Simulation summary

[optB88-vdW//rev-vdW-DF2] the reaction Ru(EtCp)(dmpd)(g) + 4 CH3CH2OH(g) → Ru(s) + 4 CH3CHO(g) + 7 C2H4(g), dmpd: 2,4-dimethylpentadienyl (remark: this method missed its lab check, putting depositions too far uphill): ΔE_elec of reaction = 5.48 eV, Gibbs free energy of reaction at 200 °C and 1 bar partial pressure of each gas = -0.23 eV, Gibbs free energy of reaction at 300 °C and 1 bar partial pressure of each gas = -1.26 eV, Gibbs free energy of reaction at 400 °C and 1 bar partial pressure of each gas = -2.28 eV
[rev-vdW-DF2] reaction MoO2(acac)2(g) + 15/16 (CH3)3CNH2(g) → Mo(s) + 19/8 CH3CCC(CH3)O(g) + 15/16 CH3CN(g) + 29/8 H2O(g), acac: acetylacetonate (remark: this method missed its lab check, putting depositions too far uphill): ΔE_elec of reaction = 8.21 eV, Gibbs free energy of reaction at 200 °C and 1 bar partial pressure of each gas = 3.52 eV, Gibbs free energy of reaction at 300 °C and 1 bar partial pressure of each gas = 2.62 eV, Gibbs free energy of reaction at 400 °C and 1 bar partial pressure of each gas = 1.72 eV
[optB88-vdW//rev-vdW-DF2] reaction Rh(cod)Cp(g) + 1/4 CH3CH2OH(g) → Rh(s) + cod(g) + CpH(g) + 1/4 CH2CO(g), cod: 1,5-cyclooctadiene (remark: this method missed its lab check, putting depositions too far uphill): ΔE_elec of reaction = 0.70 eV, Gibbs free energy of reaction at 200 °C and 1 bar partial pressure of each gas = -0.28 eV, Gibbs free energy of reaction at 300 °C and 1 bar partial pressure of each gas = -0.48 eV, Gibbs free energy of reaction at 400 °C and 1 bar partial pressure of each gas = -0.66 eV